When Li1 Rb2 Sb1 in Cmcm, #63 is calculated with r²SCAN+rVV10, the magnetization M is 0.00 μB/atom.